Simulation summary

Ga3IrCa (space group I4mm), neutral V_Ga (5-fold site), supercell of 25 atoms
functional: PBEsol
average displacement of first-nearest-neighbor atoms away from the defect site: -0.074 Å
maximum host-atom displacement: 0.213 Å

(100) ZnSr2NAs surface (space group P2_1/m), slab thickness = 13.0 Å
functional: PBEsol+U
remark: doubtful: it includes the strain energy of another functional's geometry
surface energy: 0.63 J m-2